According to r2SCAN+rVV10, Sc substituting for V in CaV2O5 (Pmmn) (1 in 8) (remark: doubtful: it includes the strain energy of another functional's geometry) has a ΔE_sub of -1.55 eV.
According to HSE06, a H_i⁰ center in Y3PtAuAgIn3 (P3) (27-atom cell, μ_i = μ_i(pure element)) (remark: doubtful: it includes the strain energy of another functional's geometry) has an energy of formation of -0.41 eV.
At the PBEsol level, the (110) surface plane of Fe2Ir5Ni2 (C2/m) (10.6 Å thick layer) (remark: not the ground state) shows a calculated bandgap energy of 0.00 eV.
At the SOGGA level, WTi2SiC4 (P3m1) shows a calculated bandgap energy of 0.00 eV.
At the HSE06 level, a Nb_Ti center in ordered Hf0.5Ti0.5VGe (I4mm) (on 1 of 5 sublattice sites) shows a N(E) within ~0.4 eV of E_F of 0.375 states/eV per atom.
According to r2SCAN+SOC, a P_Te center (site 1 of 2) in Sc5BiTe4 (C2/m) (on 1 of 12 sublattice sites) has a N(E) within ~0.4 eV of E_F of 0.607 states/eV per atom.
According to r2SCAN, the (101) surface plane of LaCu2P2 (I4/mmm) (11.0 Å thick layer) has a mean nearest-neighbour distance of 2.447 Å, a film thickness t from the outermost nuclear positions of 9.976 Å and a shortest interatomic distance of 2.233 Å.
At the PET-OMat-S+D3(BJ) (machine-learned potential) level, ordered In0.125Ga0.125Al0.75P0.5As0.5 (Imm2) shows a polycrystalline P-wave velocity of 5.971 km/s, a transverse elastic wave velocity in the polycrystal of 3.319 km/s and a θ_D^el of 392.3 K.
According to HSE06, As substituting for P in Nb5B2P (Fmmm) (1 in 4) has a ΔE_sub of 0.82 eV.
According to LDA, a neutral Zn-on-Mg antisite (12-fold site) in Mg2ScZn (P4mm) (32-atom cell, from the pure elements) (remark: doubtful: it includes the strain energy of another functional's geometry) has an energy of formation of 0.09 eV.
According to HSE06, FePt4 (I4/m) has a N(E) within ~0.4 eV of E_F of 0.585 states/eV per atom, an electron spin polarization in an energy window around E_F of -47.82 % and a largest local spin magnetic moment μ_spin of 3.749 Bohr magnetons.
According to EAM (force field), the (11-20) surface plane of Co4NiCu2 (R3m) (4.9 Å thick layer) has a specific surface energy of 2.08 J m⁻².